First-principles data

With DFT (r2SCAN), we obtain for antipolar orthorhombic (Pbca) ZrO2 with La on 12.5% of the cation sites and compensating vacancies on 3.12% of the O sites, with the dopants clustered on neighbouring sites (Zr$_{28}$La$_4$O$_{62}$ periodic cell, no epitaxial constraint, relaxed lattice) (remark: not checked against measurements) a calculated E$_g$ (counting any defect levels) of 4.04 eV.
Calculations on the gas-phase dissociative ionization e⁻ + Ir(allyl)(CO)2 → Ir(CO)2⁺ + allyl + 2 e⁻ with r2SCAN-D4//ωB97X-D3(BJ) (remark: not checked against measurements; a ground state's spin is unsure) yield a 0 K thermochemical limit for the reaction of 11.92 eV.
With B2GP-PLYP-D3(BJ)//ωB97X-D3(BJ), we obtain for SH⁻ formation from gaseous Bi(SH)$_3$ by electron-induced ion-pair dissociation, leaving Bi(SH)$_2$⁺ (remark: not checked against measurements) a 0 K thermochemical limit for the reaction of 7.36 eV.
With r2SCAN ΔSCF, we obtain for an O atom (neighbours In at 2.15 Å (which has 3 O), In at 2.17 Å (5 O), In at 2.19 Å (5 O), In at 2.37 Å (6 O); 2.45 Å from the defect) at an O vacancy (charge 0; the missing O was bonded to 3 In; nearest metals In at 1.5 Å, In at 1.9 Å, In at 2.6 Å, In at 3.0 Å and In at 3.5 Å) in amorphous In-Ga-Zn oxide (In:Ga:Zn = 10:1:1) (remark: not checked against measurements; a learned potential made the glass) an oxygen 1s core-level binding energy minus its mean value in the film without defects of 0.10 eV.